Calculated properties

rev-vdW-DF2 gives the reaction Ru(chd)(CO)3* + O* → Ru(chd)(CO)2* + CO2* on Ru(0001) precovered with 7.5 O per nm² (1.59 nm² cell, chd: 1,3-cyclohexadiene) (remark: the barrier may be too low, as DFT didn't follow the whole path; DFT didn't follow the whole path) a Ru-C bond length in the transition state (breaking bond) of 2.99 Å, a C-O bond length in the transition state (forming bond) of 1.70 Å, a ν‡ (magnitude of the imaginary frequency, fixed slab) of 512 cm-1, a q_ads(TS), net Bader charge of -1.21 e and a ΔE_ZPE‡ for the forward reaction of -0.04 eV.